HSE06 predicts that Fe2TlS2(100) [I4/mmm, No. 139] (3.6 Å film) has a WF of 4.71 eV.